{"compound": "trigonal AgCdScI6", "space_group": "P312", "method": "r²SCAN+rVV10", "density-of-states mass of the electrons [mₑ]": 0.83, "electron mass in the lightest direction [mₑ]": 0.41, "electron mass in the heaviest direction [mₑ]": 0.63, "electrons' distance to the next band at their edge [eV]": 0.71, "density-of-states mass of the holes [mₑ]": 2.81, "hole mass in the lightest direction [mₑ]": 0.73}
{"compound": "triclinic BaCdAs2O7", "space_group": "P-1", "method": "r²SCAN", "density-of-states mass of the electrons [mₑ]": 0.41, "electron mass in the lightest direction [mₑ]": 0.36, "electron mass in the heaviest direction [mₑ]": 0.47, "electrons' distance to the next band at their edge [eV]": 2.32, "density-of-states mass of the holes [mₑ]": 6.01, "hole mass in the lightest direction [mₑ]": 1.03}
{"compound": "monoclinic Cd7Se6Cl2", "space_group": "Pm", "method": "r²SCAN+rVV10", "density-of-states mass of the electrons [mₑ]": 0.17, "electron mass in the lightest direction [mₑ]": 0.16, "electron mass in the heaviest direction [mₑ]": 0.19, "electrons' distance to the next band at their edge [eV]": 1.79, "density-of-states mass of the holes [mₑ]": 2.54, "hole mass in the lightest direction [mₑ]": 0.32}
{"compound": "SnS2", "space_group": "I-42d", "method": "r²SCAN+rVV10", "density-of-states mass of the electrons [mₑ]": 0.33, "electron mass in the lightest direction [mₑ]": 0.33, "electron mass in the heaviest direction [mₑ]": 0.37, "electrons' distance to the next band at their edge [eV]": 1.11, "density-of-states mass of the holes [mₑ]": 1.59, "hole mass in the lightest direction [mₑ]": 1.10}
{"compound": "orthorhombic Li3Au(OH)2", "space_group": "Pmmn", "method": "r²SCAN+D4", "density-of-states mass of the electrons [mₑ]": 0.54, "electrons' least distance to the next band, among the states near their edge [eV]": 1.20, "electron mass in the lightest direction [mₑ]": 0.38, "electron mass in the heaviest direction [mₑ]": 0.66, "electrons' distance to the next band at their edge [eV]": 1.47, "density-of-states mass of the holes [mₑ]": 7.16}
{"compound": "orthorhombic RhI2Cl", "space_group": "Cmc2_1", "method": "r²SCAN+rVV10", "density-of-states mass of the electrons [mₑ]": 1.71, "electron mass in the lightest direction [mₑ]": 1.26, "electron mass in the heaviest direction [mₑ]": 3.10, "electrons' distance to the next band at their edge [eV]": 0.28, "density-of-states mass of the holes [mₑ]": 3.45, "hole mass in the lightest direction [mₑ]": 2.14}
{"compound": "CuSiSe2Br", "space_group": "Pmn21", "method": "r²SCAN+D4", "density-of-states mass of the electrons [mₑ]": 2.11, "electrons' least distance to the next band, among the states near their edge [eV]": 0.00, "electron mass in the lightest direction [mₑ]": 0.14, "electron mass in the heaviest direction [mₑ]": 5.58, "electrons' distance to the next band at their edge [eV]": 0.15, "density-of-states mass of the holes [mₑ]": 1.35}
{"compound": "trigonal SbSeBr", "space_group": "P3m1", "method": "r²SCAN+rVV10", "density-of-states mass of the electrons [mₑ]": 0.40, "electron mass in the lightest direction [mₑ]": 0.29, "electron mass in the heaviest direction [mₑ]": 0.90, "electrons' distance to the next band at their edge [eV]": 1.02, "density-of-states mass of the holes [mₑ]": 1.99, "hole mass in the lightest direction [mₑ]": 0.61}
{"compound": "rhombohedral Y2GeI2", "space_group": "R-3m", "method": "r²SCAN+rVV10", "density-of-states mass of the electrons [mₑ]": 1.93, "electron mass in the lightest direction [mₑ]": 0.26, "electron mass in the heaviest direction [mₑ]": 10.71, "electrons' distance to the next band at their edge [eV]": 2.44, "density-of-states mass of the holes [mₑ]": 1.96, "hole mass in the lightest direction [mₑ]": 0.64}
{"compound": "tetragonal Cu2HgI4", "space_group": "I-4", "method": "r²SCAN+D4", "density-of-states mass of the electrons [mₑ]": 0.27, "electrons' least distance to the next band, among the states near their edge [eV]": 2.44, "electron mass in the lightest direction [mₑ]": 0.25, "electron mass in the heaviest direction [mₑ]": 0.38, "electrons' distance to the next band at their edge [eV]": 2.51, "density-of-states mass of the holes [mₑ]": 2.33}
{"compound": "monoclinic PbCu2O2", "space_group": "C2/c", "method": "r²SCAN", "density-of-states mass of the electrons [mₑ]": 0.44, "electron mass in the lightest direction [mₑ]": 0.33, "electron mass in the heaviest direction [mₑ]": 0.59, "electrons' distance to the next band at their edge [eV]": 1.02, "density-of-states mass of the holes [mₑ]": 8.00, "hole mass in the lightest direction [mₑ]": 1.25}
{"compound": "rhombohedral Ca2AsI", "space_group": "R-3m", "method": "r²SCAN+rVV10", "density-of-states mass of the electrons [mₑ]": 1.109, "electron mass in the lightest direction [mₑ]": 0.43, "electron mass in the heaviest direction [mₑ]": 0.476, "electrons' distance to the next band at their edge [eV]": 1.43, "density-of-states mass of the holes [mₑ]": 2.449, "hole mass in the lightest direction [mₑ]": 1.433}
{"compound": "monoclinic ordered In0.25Ga2.75BO6", "space_group": "Pm", "method": "r²SCAN", "density-of-states mass of the electrons [mₑ]": 0.33, "electron mass in the lightest direction [mₑ]": 0.33, "electron mass in the heaviest direction [mₑ]": 0.36, "electrons' distance to the next band at their edge [eV]": 2.37, "density-of-states mass of the holes [mₑ]": 9.20, "hole mass in the lightest direction [mₑ]": 1.92}
{"compound": "orthorhombic SrMgGe", "space_group": "Pnma", "method": "r²SCAN+rVV10", "density-of-states mass of the electrons [mₑ]": 0.53, "electron mass in the lightest direction [mₑ]": 0.12, "electron mass in the heaviest direction [mₑ]": 0.96, "electrons' distance to the next band at their edge [eV]": 0.24, "density-of-states mass of the holes [mₑ]": 0.63, "hole mass in the lightest direction [mₑ]": 0.31}
{"compound": "α-BeI2", "method": "r²SCAN+rVV10", "density-of-states mass of the electrons [mₑ]": 1.45, "electron mass in the lightest direction [mₑ]": 0.69, "electron mass in the heaviest direction [mₑ]": 1.43, "electrons' distance to the next band at their edge [eV]": 0.65, "density-of-states mass of the holes [mₑ]": 6.67, "hole mass in the lightest direction [mₑ]": 1.54}
{"compound": "tetragonal CaMgGe2N4", "space_group": "I-4", "method": "r²SCAN", "density-of-states mass of the electrons [mₑ]": 0.26, "electron mass in the lightest direction [mₑ]": 0.26, "electron mass in the heaviest direction [mₑ]": 0.27, "electrons' distance to the next band at their edge [eV]": 1.63, "density-of-states mass of the holes [mₑ]": 2.40, "hole mass in the lightest direction [mₑ]": 0.75}
{"compound": "chalcopyrite CuFeS2", "method": "r²SCAN+rVV10", "density-of-states mass of the electrons [mₑ]": 1.81, "electron mass in the lightest direction [mₑ]": 1.33, "electron mass in the heaviest direction [mₑ]": 1.78, "electrons' distance to the next band at their edge [eV]": 0.28, "density-of-states mass of the holes [mₑ]": 1.84, "hole mass in the lightest direction [mₑ]": 0.79}
{"compound": "ScSiTe3", "space_group": "R-3", "method": "r²SCAN+D4", "density-of-states mass of the electrons [mₑ]": 3.28, "electrons' least distance to the next band, among the states near their edge [eV]": 0.60, "electron mass in the lightest direction [mₑ]": 0.53, "electrons' distance to the next band at their edge [eV]": 0.69, "density-of-states mass of the holes [mₑ]": 1.50, "holes' least distance to the next band, among the states near their edge [eV]": 0.00}
{"compound": "orthorhombic NbMo2ReTe8", "space_group": "Pmm2", "method": "r²SCAN", "density-of-states mass of the electrons [mₑ]": 2.73, "electron mass in the lightest direction [mₑ]": 1.16, "electron mass in the heaviest direction [mₑ]": 2.73, "electrons' distance to the next band at their edge [eV]": 0.34, "density-of-states mass of the holes [mₑ]": 2.01, "hole mass in the lightest direction [mₑ]": 1.17}
{"compound": "rhombohedral KCaI3", "space_group": "R3c", "method": "r²SCAN+rVV10", "density-of-states mass of the electrons [mₑ]": 1.07, "electron mass in the lightest direction [mₑ]": 1.18, "electron mass in the heaviest direction [mₑ]": 1.39, "electrons' distance to the next band at their edge [eV]": 0.10, "density-of-states mass of the holes [mₑ]": 1.47, "hole mass in the lightest direction [mₑ]": 0.82}
{"compound": "monoclinic InSbBr6", "space_group": "C2", "method": "r²SCAN", "density-of-states mass of the electrons [mₑ]": 1.96, "electron mass in the lightest direction [mₑ]": 1.01, "electron mass in the heaviest direction [mₑ]": 1.82, "electrons' distance to the next band at their edge [eV]": 0.99, "density-of-states mass of the holes [mₑ]": 3.55, "hole mass in the lightest direction [mₑ]": 1.03}
{"compound": "YScAu2Sn2", "space_group": "P-4m2", "method": "r²SCAN+rVV10", "density-of-states mass of the electrons [mₑ]": 1.24, "electron mass in the lightest direction [mₑ]": 0.36, "electron mass in the heaviest direction [mₑ]": 0.52, "electrons' distance to the next band at their edge [eV]": 0.00, "density-of-states mass of the holes [mₑ]": 1.23, "hole mass in the lightest direction [mₑ]": 0.44}
{"compound": "rhombohedral ZnZr(BO3)2", "space_group": "R-3", "method": "r²SCAN", "density-of-states mass of the electrons [mₑ]": 20.12, "electron mass in the lightest direction [mₑ]": 3.72, "electron mass in the heaviest direction [mₑ]": 15.3, "electrons' distance to the next band at their edge [eV]": 0.42, "density-of-states mass of the holes [mₑ]": 3.37, "hole mass in the lightest direction [mₑ]": 1.16}
{"compound": "ZrPI", "space_group": "Pmmn", "method": "r²SCAN+D4", "density-of-states mass of the electrons [mₑ]": 2.60, "electrons' least distance to the next band, among the states near their edge [eV]": 0.08, "electron mass in the lightest direction [mₑ]": 0.32, "electron mass in the heaviest direction [mₑ]": 2.87, "electrons' distance to the next band at their edge [eV]": 1.04, "density-of-states mass of the holes [mₑ]": 0.25}
{"compound": "BaPb2O3", "space_group": "R-3m", "method": "r²SCAN", "density-of-states mass of the electrons [mₑ]": 0.73, "electron mass in the lightest direction [mₑ]": 0.36, "electron mass in the heaviest direction [mₑ]": 0.56, "electrons' distance to the next band at their edge [eV]": 0.00, "density-of-states mass of the holes [mₑ]": 0.46, "hole mass in the lightest direction [mₑ]": 0.33}
{"compound": "orthorhombic MgGa2Ge2O8", "space_group": "Cmce", "method": "r²SCAN", "density-of-states mass of the electrons [mₑ]": 0.30, "electron mass in the lightest direction [mₑ]": 0.27, "electron mass in the heaviest direction [mₑ]": 0.33, "electrons' distance to the next band at their edge [eV]": 3.34, "density-of-states mass of the holes [mₑ]": 9.45, "hole mass in the lightest direction [mₑ]": 0.90}
{"compound": "tetragonal ReGaSi", "space_group": "P4/nmm", "method": "r²SCAN+rVV10", "density-of-states mass of the electrons [mₑ]": 1.37, "electron mass in the lightest direction [mₑ]": 0.39, "electron mass in the heaviest direction [mₑ]": 0.61, "electrons' distance to the next band at their edge [eV]": 1.97, "density-of-states mass of the holes [mₑ]": 1.19, "hole mass in the lightest direction [mₑ]": 0.25}
{"compound": "orthorhombic InI", "space_group": "Cmcm", "method": "r²SCAN+rVV10", "density-of-states mass of the electrons [mₑ]": 0.43, "electron mass in the lightest direction [mₑ]": 0.16, "electron mass in the heaviest direction [mₑ]": 0.55, "electrons' distance to the next band at their edge [eV]": 1.03, "density-of-states mass of the holes [mₑ]": 0.49, "hole mass in the lightest direction [mₑ]": 0.12}
{"compound": "MnMoN2", "space_group": "R3m", "method": "r²SCAN", "density-of-states mass of the electrons [mₑ]": 4.23, "electron mass in the lightest direction [mₑ]": 0.76, "electron mass in the heaviest direction [mₑ]": 2.12, "electrons' distance to the next band at their edge [eV]": 0.58, "density-of-states mass of the holes [mₑ]": 1.86, "hole mass in the lightest direction [mₑ]": 0.92}
{"compound": "rhombohedral GaGe3As", "space_group": "R-3m", "method": "r²SCAN+D4", "density-of-states mass of the electrons [mₑ]": 0.36, "electrons' least distance to the next band, among the states near their edge [eV]": 0.09, "electron mass in the lightest direction [mₑ]": 0.09, "electron mass in the heaviest direction [mₑ]": 1.82, "electrons' distance to the next band at their edge [eV]": 0.25, "density-of-states mass of the holes [mₑ]": 0.88}
{"compound": "tetragonal RbMn2AuAs2", "space_group": "I4/mmm", "method": "r²SCAN+rVV10", "density-of-states mass of the electrons [mₑ]": 0.33, "electron mass in the lightest direction [mₑ]": 0.25, "electron mass in the heaviest direction [mₑ]": 0.72, "electrons' distance to the next band at their edge [eV]": 1.28, "density-of-states mass of the holes [mₑ]": 1.18, "hole mass in the lightest direction [mₑ]": 0.44}
{"compound": "MgZnO2", "space_group": "R-3m", "method": "r²SCAN", "density-of-states mass of the electrons [mₑ]": 0.301, "electron mass in the lightest direction [mₑ]": 0.30, "electron mass in the heaviest direction [mₑ]": 0.31, "electrons' distance to the next band at their edge [eV]": 4.03, "density-of-states mass of the holes [mₑ]": 4.049, "hole mass in the lightest direction [mₑ]": 2.005}